Computed values

According to r²SCAN, a Cl_i center in cubic WN in Pm-3m, No. 221 (energetically most favorable site, Cl dislodges N and takes its place, 4 W and 8 N around Cl, host N moved off regular sites) has a partial charge on chlorine from Bader analysis of -0.79 e and a chlorine atomic volume V from Bader partitioning of 15.0 Å3.
According to r²SCAN on r²SCAN+rVV10 geometries, a Cl atom (bonded to 3 Co of the surface; one of 2 alike) of the adsorbed product of the step SiH2Cl* → SiH2* + Cl* (earlier: SiH2Cl2 dissociates at its bond to Cl) on bare Co(0001) (coverage 1.19 per nm²) (remark: the product may have lower forms) has a ground-state QTAIM charge of Cl of -0.55 e, a Cl Bader charge (core-hole state, incl. hole charge) of -0.05 e and an extra electrons in the adsorbate's Bader volumes with the core hole relative to the ground state (overestimate of charge transfer) of 0.59.
According to r²SCAN, an additional Cl atom in a-Ti35Al15N50 (in one cell, at the most stable site, with nearby atoms Ti 2.39, Ti 2.47, Ti 2.52, Al 2.71, N 2.72, Ti 2.90, Ti 2.95 Å away) (remark: a most stable site has a host atom moved to another place, and a lower one may have been missed; a learned potential made the glass) has an AIM charge of Cl of -0.78 e, an approximate partial volume of Cl of 15.3 Å3, a difference in total cell moment, with added Cl minus host alone of -0.91 Bohr magnetons and a greatest distance moved by a host atom (one of the nitrogen atoms) of 2.45 Å.
At the r²SCAN on r²SCAN+rVV10 geometries level, a Cl atom (bonded to B, and to Al of the surface; one of 2 alike) of intact adsorbed BCl3 on bare amorphous Al2O3 (coverage 0.90 per nm²) (remark: one small patch, and a learned potential made the glass; at best metastable, as a reacted form is lower; a bond of the surface opens) shows a ground-state QTAIM charge of Cl of -0.73 e, a Cl Bader charge (core-hole state, incl. hole charge) of 0.00 e, an extra electrons in the adsorbate's Bader volumes with the core hole relative to the ground state (overestimate of charge transfer) of 0.16 and a full span of initial-state Cl 2p3/2 XPS shifts within the set of like atoms (highest − lowest) of 0.27 eV.
According to r²SCAN on r²SCAN+rVV10 geometries, a Cl atom (bonded to Mo, and to Ir of the surface; one of 2 alike) of intact adsorbed MoCl5 on (2×2) phase of fcc-site O on Ir(111) at 1/4 ML coverage (at a coverage of 0.98/nm²) (remark: may be in another magnetic state; at best metastable, as a reacted form is lower; a bond of the surface opens) has a ground-state QTAIM charge of Cl of -0.42 e, a Cl Bader charge (core-hole state, incl. hole charge) of 0.04 e, an extra electrons in the adsorbate's Bader volumes with the core hole relative to the ground state (overestimate of charge transfer) of 0.75 and a full span of initial-state Cl 2p3/2 XPS shifts within the set of like atoms (highest − lowest) of 0.10 eV.
According to r²SCAN on r²SCAN+rVV10 geometries, a Cl atom (in Cl3W; bonded to W) of reacted WCl5 (split into Cl3W (on Si) and 2 × Cl (on Si)) on bare Si(100), with buckled dimers (p(2×2)) (coverage 0.85 per nm²) (remark: other products may be lower) has a ground-state QTAIM charge of Cl of -0.49 e.
At the r²SCAN on r²SCAN+rVV10 geometries level, a Cl atom (bonded to Mo; one of 2 alike) of intact adsorbed MoO2Cl2 on germanium (100) surface (2×1) whose dimers each carry one hydrogen atom and one OH group, with all the groups on the same side of the row (at a coverage of 0.78/nm²) (remark: less sure, as electrons probably drifted into a level that the hole pulls down) shows a Cl Bader charge (core-hole state, incl. hole charge) of 0.09 e and an extra electrons in the adsorbate's Bader volumes with the core hole relative to the ground state (overestimate of charge transfer) of 0.25.
At the r²SCAN level, Cl at a vacancy trap on the Ti sublattice of tetragonal TiAl in P4/mmm, No. 123 (Cl with 4 Ti and 4 Al neighbors, one Al leaving its site to form the antisite Al_Ti) (remark: run without spin, though r2SCAN would give the crystal moments) shows a partial charge on chlorine from Bader analysis of -1.02 e and a chlorine atomic volume V from Bader partitioning of 19.0 Å3.